Computed values

[GLLB-SC] beta-zirconium(II) iodide: computed Eg = 0.49 eV; vs experiment: band gap = 0.1 eV (β (WTe2 type), approximate, electrical)